First-principles data

HSEsol predicts that B2NAs (space group P-4m2) (-0.5% uniaxial strain parallel to [001]) has a calculated band gap of 0.6 eV. DFT (PBE) gives Cu2AlGaO4 (space group P-3m1) (-1.6% biaxial strain in the (10-10) plane) (remark: doubtful) a hole effective mass m_h* harmonically averaged over directions of 3.382 m_0. MACE-MPA-0 (machine-learned potential) gives Fe3Ir3AsP2 (space group Pm) a G_H of 57.82 GPa and a Hill-averaged Young's modulus of 158.5 GPa. DFT (PBE) predicts that Cd3Be3SSe5 (space group P3m1) ((0001)-plane biaxial strain: -1.5%) has a calculated minimum vertical band gap of 0.805 eV.